rev-vdW-DF2 run on SiC(ads) on Mo(321) finished: closest C(ads)–Mo(surf) contact = 2.09 Å, closest Si(ads)–Mo(surf) contact = 2.56 Å, d(C–Si) in the adsorbate = 2.00 Å